Calculated properties

compound; symmetry; system; experiment; functional; remark; result
wurtzite boron arsenide; P63mc; -; BAs (F-43m): smallest direct gap = 4.12 eV (298 K, ellipsometry); HSE06@PBE; -; calculated smallest direct gap 3.003 eV
La1 Zn5; P6/mmm; -1.6% (0001) biaxial strain; unstrained La1 Zn5 (Zn5Ca type, P6/mmm): a = 5.43, c = 4.23 Å; DFT-PBEsol; -; "lattice constant a 5.268 Å; lattice constant c 4.243 Å; density 7.587 g/cm³; mean distance to the nearest neighbour 2.682 Å; shortest distance from Zn to its first shell of neighbours 2.610 Å; longest distance from Zn to its first shell of neighbours 2.634 Å"
Ge1 O4 Si1; C2; -0.75% (001) biaxial strain; -; PBE+D3(BJ); -; mean electron mass 0.79 electron masses
indium(I) iodide; -; 2D slab; -; DFT-PBE; -; mean electron mass 0.22 electron masses
WCrO6; P4cc; -; -; DFT-r2SCAN; -; calculated band gap 0.17 eV
Ag1 Sn1; Pmmn; -; -; DFT-r2SCAN; "doubtful: it relaxed to a cell whose proportions differ from the given one's by over 8%; without LO-TO splitting"; top optical phonon 123 cm⁻¹
Na3P; Fm-3m; on the lattice of Na3As; -; DFT-PBE; without LO-TO splitting; top optical phonon 175 cm⁻¹
Co2 Ge1 Si1; P4/mmm; ε_[110] = -1%, uniaxial; -; DFT-PBEsol; -; "density of states within about 0.2 eV of the Fermi level 0.770 states/eV per atom; mean Fermi velocity 3.063 10⁵ m/s; spin polarisation near the Fermi level -45.56 %; largest spin moment on one atom 0.573 μB"